Calculated properties

Calculations on GaTa3O9 (No. 51) with HSE06 yield a least vertical distance from the electrons' band to the next, near its edge, in HSE06, up to 5 eV of 0.07 eV.
With HSE06, we obtain for HgGeN2 (No. 33) a least vertical distance from the electrons' band to the next, near its edge, in HSE06, up to 5 eV of 2.76 eV.
Calculations on pre-perovskite PbTiO3 (No. 87) with HSE06 yield a least vertical distance from the electrons' band to the next, near its edge, in HSE06, up to 5 eV of 0.20 eV.
Calculations on Ba3WO6 (No. 225) with HSE06 yield a least vertical distance from the electrons' band to the next, near its edge, in HSE06, up to 5 eV of 1.14 eV.
Calculations on Ba4MgSi2N6 (No. 70) with HSE06 yield a least vertical distance from the electrons' band to the next, near its edge, in HSE06, up to 5 eV of 0.35 eV.
With HSE06, we obtain for orthorhombic ZnGeN2 a least vertical distance from the electrons' band to the next, near its edge, in HSE06, up to 5 eV of 2.48 eV.
Calculations on fergusonite LaNbO4 (No. 15) with HSE06 yield a least vertical distance from the electrons' band to the next, near its edge, in HSE06, up to 5 eV of 0.12 eV.
With HSE06, we obtain for Ca2SnO4 (No. 227) a least vertical distance from the electrons' band to the next, near its edge, in HSE06, up to 5 eV of 2.52 eV.
Calculations on TlNdS2 (No. 166) (carriers: electrons) with HSE06 (remark: without spin-orbit coupling) yield a least vertical distance from the electrons' band to the next, near its edge, in HSE06, up to 5 eV of 0.29 eV.
Calculations on CaSnO3 (No. 62) with HSE06 yield a least vertical distance from the electrons' band to the next, near its edge, in HSE06, up to 5 eV of 2.62 eV.
With HSE06, we obtain for InV3O9 (No. 11) a least vertical distance from the electrons' band to the next, near its edge, in HSE06, up to 5 eV of 0.42 eV.
With HSE06, we obtain for ordered Ga0.5Al0.5N (No. 33) a least vertical distance from the electrons' band to the next, near its edge, in HSE06, up to 5 eV of 2.20 eV.
With HSE06, we obtain for Sr2CaWO6 (No. 59) a least vertical distance from the electrons' band to the next, near its edge, in HSE06, up to 5 eV of 0.00 eV.
With HSE06, we obtain for zircon-type YVO4 a least vertical distance from the electrons' band to the next, near its edge, in HSE06, up to 5 eV of 0.73 eV.
With HSE06, we obtain for Ba3In2WO9 (No. 164) a least vertical distance from the electrons' band to the next, near its edge, in HSE06, up to 5 eV of 0.14 eV.
With HSE06, we obtain for hexagonal YInO3 (No. 185) a least vertical distance from the electrons' band to the next, near its edge, in HSE06, up to 5 eV of 0.91 eV.
Calculations on Ca5ZnO6 (C2/m) with HSE06 yield a least vertical distance from the electrons' band to the next, near its edge, in HSE06, up to 5 eV of 2.25 eV.
Calculations on Zn3MoN4 (Pmn21) with HSE06 yield a least vertical distance from the electrons' band to the next, near its edge, in HSE06, up to 5 eV of 0.01 eV.
Calculations on Sr2CaTeO6 (No. 14) with HSE06 yield a least vertical distance from the electrons' band to the next, near its edge, in HSE06, up to 5 eV of 0.44 eV.
With HSE06, we obtain for Zn2In2O5 (R3m) a least vertical distance from the electrons' band to the next, near its edge, in HSE06, up to 5 eV of 1.96 eV.
Calculations on Sr4In6O13 (Iba2) with HSE06 yield a least vertical distance from the electrons' band to the next, near its edge, in HSE06, up to 5 eV of 1.54 eV.
Calculations on La4Ga6O15 (No. 46) with HSE06 yield a least vertical distance from the electrons' band to the next, near its edge, in HSE06, up to 5 eV of 1.44 eV.
With HSE06, we obtain for beta-Al2TiO5 (No. 63) a least vertical distance from the electrons' band to the next, near its edge, in HSE06, up to 5 eV of 0.00 eV.
With HSE06, we obtain for LaY3Sc4O12 (No. 6) a least vertical distance from the electrons' band to the next, near its edge, in HSE06, up to 5 eV of 0.09 eV.